DFT results

(111) surface of silicon with one H atop every top-layer Si atom, etch step (*Si)GeHF2 → *SiH + GeF2(g) (GeF2 leaving), lateral cell area of 1.15 nm² / transition-state theory on HSE06-D3(BJ)//r2SCAN+rVV10 (remark: r2SCAN+rVV10 missed its lab check on barriers) / log10(k/s⁻¹) for barrier crossing at 25 °C: -18.7 / log10(k/s⁻¹) for barrier crossing at 250 °C: -5.2 / log10(k/s⁻¹) for barrier crossing at 600 °C: 2.1